- TaSe2 (No. 166): r2SCAN+rVV10 layer height h from lowest to highest nucleus 3.26 Å, single-layer strain on separation from the parent crystal 0.3 %, interlayer spacing in the crystal 6.44 Å, nearest atom-pair distance across the interlayer gap 3.75 Å
- Sr5InGe2 (I4/mcm), (001) surface, ending in half a plane of In over 2 Sr: r2SCAN local magnetic moment of the topmost In atoms 0.66 μ_B
- wurtzite BeSe (P63mc), Cu on Be's site: r2SCAN with HSE06 band edges (remark: further charges may be stable) spectral width of the emission at room temperature (e⁻ capture, initial q = 0) 0.26 eV
- TbHo3S6 (No. 11), Zr on the Tb site, in the growth environment that most promotes this defect: r2SCAN with HSE06 band edges (remark: further charges may be stable) defect formation energy E^f for a mid-gap Fermi level 0.27 eV
- SrAl2S4 (No. 70), (010) face, S-terminated, with Al beneath, from the bulk band edges: r2SCAN ionization potential 7.31 eV
- HfO2, Ni migration by the interstitial mechanism, monoclinic, charge 0: RPA+ on HSE06's orbitals (remark: this method missed its lab check) E_mig (within the (1 0 0) plane) 2.01 eV
- Tb3WO6(BO3) (P63), Tb on W's site: r2SCAN with HSE06 band edges (remark: 4f levels left out) (0/-) acceptor level above the valence band 1.57 eV, (0/-) acceptor level below the conduction band 3.29 eV, (2-/3-) triple acceptor level above the valence band 1.99 eV, (2-/3-) triple acceptor level below the conduction band 2.87 eV
- Mg3HgS4 (No. 31), Hg antisite on the S site: DD-RSH-CAM (remark: further charges may be stable) (2+/0) transition level above the valence band 2.64 eV, (2+/0) transition level below the conduction band 1.42 eV, (0/2-) transition level above the valence band 3.77 eV, (0/2-) transition level below the conduction band 0.29 eV
- In3GaN4 (Cm), self-trapped electron: r2SCAN (remark: no self-trapped carrier was found) trapping energy E_trap 0.00 eV
- Hf2.5Sc2.5Ga3 (No. 193), random substitutional alloy: r2SCAN (remark: The cell didn't keep the structure that is given, since the atoms of one kind of site moved 0.18 Å together, so its values are those of a distorted form) mixing energy 9.0 meV/atom, regular solution parameter Ω 0.057 eV per shared site, spin magnetisation per atom 0.00 μ_B/atom, density 7.94 g/cc, excess volume relative to Vegard's law -0.8 %
- Pd(NO3)2 (No. 14), Cl on the O site, 4e Wyckoff site, (x, y, z) = (0.03, 0.19, 0.21): r2SCAN+rVV10 with HSE06 band edges unpaired electron number in the q = +1 state 0.00, unpaired electron number in the q = 0 state 1, unpaired electron number in the q = -1 state 0.00
- La3Mn2Sb3O14 (No. 166), (11-20) face, terminated by a half layer of La2Sb2, with 2 O beneath, from the bulk band edges: HSE06 ionization potential 4.26 eV
- Ga7AlO12 (P-1), Cr on Ga's site, site 2i at 0.09 0.09 0.7: HSE06 (3+/2+) triple donor level above the valence band 0.04 eV, (3+/2+) triple donor level below the conduction band 4.33 eV, (2+/+) double donor level above the valence band 0.85 eV, (2+/+) double donor level below the conduction band 3.53 eV, (+/0) donor level above the valence band 2.64 eV, (+/0) donor level below the conduction band 1.74 eV
- La2MoO6 (No. 142), La vacancy: r2SCAN with HSE06 band edges unpaired electron number in the q = +3 state 2, unpaired electron number in the q = +2 state 1, unpaired electron number in the q = +1 state 0.00, unpaired electron number in the q = 0 state 1, unpaired electron number in the q = -1 state 0.00, unpaired electron number in the q = -3 state 0.00
- 4H-SiC (P63mc), Ga on Si's site next to interstitial H: r2SCAN association energy (energy cost of separating the pair) for (Ga_Si–H_i)× formed from Ga_Si′ + H_i• 1.21 eV, association energy (energy cost of separating the pair) for (Ga_Si–H_i)′′ formed from Ga_Si′ + H_i′ -0.43 eV
- MgGeN2 (No. 8), Ge vacancy, site 2a: 0.75 0 0.27: HSE06 (remark: further charges may be stable) (2+/+) double donor level above the valence band 0.21 eV, (2+/+) double donor level below the conduction band 2.54 eV, (+/0) donor level above the valence band 0.48 eV, (+/0) donor level below the conduction band 2.28 eV, (0/-) acceptor level above the valence band 1.86 eV, (0/-) acceptor level below the conduction band 0.90 eV
- YP3O9 (P21/m), (10-1) surface, ending in 2 O over 2 O (out of P2O2), O, 2 P (out of P2O2), PO, 2 O and 2 O: r2SCAN E_surf 0.96 J/m^2
- L10 MnPt, pair of Mn_Pt and Pt_Mn antisite defects, charge: 0: r2SCAN formation energy of a close antisite pair 1.86 eV
- Zr2InN0.25C0.75 (No. 194), random substitutional alloy: r2SCAN formation energy -0.94 eV per atom
- c-Si, substitutional Ru dopant, in the growth environment that most promotes this defect: r2SCAN with HSE06 band edges (remark: further charges may be stable) defect formation energy E^f for a mid-gap Fermi level 2.64 eV
- HfxMo1−xO2 (x = 0.75) (No. 14), random substitutional alloy: r2SCAN formation energy -3.32 eV per atom
- RuMo2Se4 (P-1), N on Se's site, site 2i at 0.37 0.63 0.27: r2SCAN with HSE06 band edges (remark: further charges may be stable) spectral width of the emission at room temperature (e⁻ capture, initial q = 0) 0.17 eV
- Zn2Sn2AsP3 (No. 5), Ni on the Sn site: HSE06 (-/2-) double acceptor level above the valence band 0.72 eV, (-/2-) double acceptor level below the conduction band 0.67 eV
- AgMg2GaS4 (No. 121), N on the S site: r2SCAN with HSE06 band edges (remark: further charges may be stable) (0/-) acceptor level above the valence band 1.10 eV, (0/-) acceptor level below the conduction band 2.16 eV